Q: What does r2SCAN+SOC give for the (010) surface plane of monoclinic Rb2WF4Cl2 in C2/m (6.2 Å thick film)?
A: The ionization potential is 2.8 eV.

Task: estimate the vdW-DF-cx result for the neutral V_In defect (10-fold site) in orthorhombic Au2AgIn2 in Pmmn (relative to the pure elements, supercell of 30 atoms) (remark: doubtful: it includes the strain energy of another functional's geometry).
Answer: formation energy E_f 1.6 eV

Q: What does PBEsol give for the neutral Vac_O defect (site 4 of 6) in monoclinic Rb3VCO8 in Cm (relative to the pure elements, supercell of 26 atoms)?
A: The formation energy E_f is 4.6 eV.

Q: What does HSE06 give for monoclinic Ca4CuNi3Si8 in C2/m?
A: The formation energy is -0.5 eV/atom.